Simulation summary

Compound, Space group, Case, Method, Remark, Formation energy [eV per atom]
hexagonal Bi₂Ti₆P, P-62m, -, revTPSS, -, -0.6
tetragonal Cd₅S₂SeTe₂, I4mm, -, LAK, -, -0.6
LuCo, Cmcm, -, PET-OMat-S (machine-learned potential), -, -0.3
cubic Al₄Rh₄Ir₄CdZn₃, P-43m, -, SevenNet-0 (machine-learned potential), -, -0.6
monoclinic Pt₄Co₂Pd₂Fe, Cm, -, PBEsol, -, -0.1
HgMg5Se4Te2, P3m1, -, vdW-DF3-opt1, doubtful: it includes the strain energy of another functional's geometry, -0.9
monoclinic Zn₃Hg₃S₂Se₄, Cm, -, PBEsol, -, -0.4
Ta2NbRe4, C2/m, -, HSE06, -, -0.3
tetragonal CrKCs₂BrCl₅, I4mm, -, SevenNet-l3i5 (machine-learned potential), -, -1.7
trigonal BeNa₂GeP₂, P3m1, -, SCAN, -, -0.5
orthorhombic Sn₄TlCa, Immm, -, PET-OMat-S (machine-learned potential), doubtful: it relaxed to a cell whose proportions differ from the given one's by over 8%, -0.2
trigonal Cu₅Ag₄Co₃, P3m1, -, TM, doubtful: it includes the strain energy of another functional's geometry, 0.2
tetragonal TlAgSiSe₄, I-4, -, HSE06, -, -0.4
tetragonal Pt₄FePd₃, P4/mmm, -, r2SCAN, -, -0.1
rhombohedral MoLi₂NaF₆, R-3, -, WC, -, -2.8
monoclinic ordered BeBr₁.₅I₀.₅, Cm, -, MACE-MPA-0+D3(BJ) (machine-learned potential), -, -1.2
orthorhombic NiZrSi₃, Cmmm, -, PET-OMat-S (machine-learned potential), -, -0.6
tetragonal NbK₃O₈, I-42m, -, PBEsol, -, -1.5
tetragonal ZnPdCs₂Br₆, I4/mmm, -, r2SCAN, -, -1.4
tetragonal Al₄NiCoIr₂, P4/mmm, -, PBEsol, -, -0.8
hexagonal AgZr₃Hf₃Sb₂, P-62m, -, PBEsol, -, -0.5
trigonal Mn₂GeBr₆, P-31m, "P-31m ordered phase, 33% dissimilar pairs", r2SCAN+rVV10, -, -1.2
monoclinic Bi₃La₆PSe₂, C2/m, -, AM05, doubtful: it includes the strain energy of another functional's geometry, -1.4
orthorhombic Zn₂Pb₅Se₃Te₄, Imm2, -, PBEsol, -, -0.3